Computed values

According to r2SCAN meta-GGA, Ca₅YPt₆ in Cmmm has an unscreened Drude plasma energy of 4.44 eV, a smallest principal Drude plasma energy ħω_p of 4.34 eV, a lowest plasmon energy ħω_pl of 10.67 eV, a LSPR quality factor −ε′/ε″ (λ = 633 nm) of 1.3, an absorptance averaged over the solar spectrum in the opaque limit of 32 % and a luminous transmittance T_lum for a 10 nm thin film of 36 %.